DFT results

FePtTe4 (P2/m)
functional: r2SCAN+rVV10
3d orbital population per Fe atom (occupied states): 6.7
band center ε_3d − EF of occupied Fe states: -2.55 eV
5d orbital population per Pt atom (occupied states): 8.9
band center ε_5d − EF of occupied Pt states: -4.15 eV
5s orbital population per Te atom (occupied states): 1.9
band center ε_5s − EF of occupied Te states: -11.70 eV

Cs₅IBr₄ (No. 139)
functional: r2SCAN+rVV10
VB1–VB2 splitting: 0.00 eV

La2IrZn7 (P-4m2)
functional: r2SCAN meta-GGA
bulk modulus K: 83 GPa

CrTaTi (No. 74)
functional: r2SCAN meta-GGA
ratio of absorption cross-section to particle volume for a small sphere suspended in water at wavelengths of 400 to 700 nm: 11 μm²/μm³
ratio of absorption cross-section to particle volume for a small sphere suspended in water at wavelengths of 700 to 1350 nm: 3.3 μm²/μm³